DFT results

At the GGA-PBEsol level, the (10-10) surface plane of Ba2MgSn6 [P-3m1] (6.0 Å film) shows a surface energy of 0.49 J/m2.

At the r²SCAN+rVV10 level, the (10-10) surface plane of Sr2RuGa3 [P6_3/mmc] (5.0 Å film) shows a surface energy of 0.83 J/m2.

At the MACE-MPA-0 (machine-learned potential) level, the neutral S vacancy (VS) (site 2 of 4) in CsIn5S8 [C2/m] (28-atom cell, from the pure elements) shows a formation energy of 1.72 eV.

According to GGA-PBEsol, the (010) surface plane of Nb3WMo2 [Cm] (4.8 Å film) has a calculated band gap of 0.00 eV.